Calculated properties

1. Ca2PtAu5Al4 (Cmmm): PBEsol (remark: doubtful: the cell and its end members may not have kept one structure) energy of mixing from CaPt3Al2 and CaAu3Al2 in the P6/mmm structure 7.045 meV/atom
2. Ca2Pt3Au3Al4 (Cmmm): HSE06 (remark: doubtful: the cell and its end members may not have kept one structure) energy of mixing from CaPt3Al2 and CaAu3Al2 in the P6/mmm structure 25.51 meV/atom